When Snᵢ⁰ in ordered Sn₀.₃₁₂₅Ge₀.₃₁₂₅Si₀.₃₇₅ (P3m1) (48-atom simulation cell, with respect to the elemental phases) is calculated with PET-OMat-S (machine-learned potential), the formation energy is 1.4 eV.